Within HSE06//r2SCAN+rVV10, the reaction H2O(g) → O(surface) + H2(g) on Ge(111), with one H on each top Ge atom, after adsorbing 2.4 O per nm² (1.25 nm² cell) (remark: r2SCAN+rVV10 missed its lab check on metals) is found to have a mean ΔE_rxn from zero up to this coverage of 0.12 eV.